| formula | system | theory | shortest bond length from Sr to the ligand's phenolic O [Å] | longest bond length from Sr to the ligand's phenolic O [Å] | shortest Sr–O(water) distance [Å] | d<sub>max</sub>(Sr–OH2) [Å] | Sr–OH bond length [Å] |
|---|---|---|---|---|---|---|---|
| aqueous [Sr(C<sub>6</sub>H<sub>4</sub>O<sub>2</sub>)(OH)(H<sub>2</sub>O)<sub>6</sub>]⁻ ion | distorted capped square antiprismatic, singlet, ligand bound by 2 phenolic O; ligand, in any protonation state: catecholate | B3LYP-D4/C-PCM with no outer waters | 2.518 | 2.686 | 2.649 | 2.746 | 2.660 |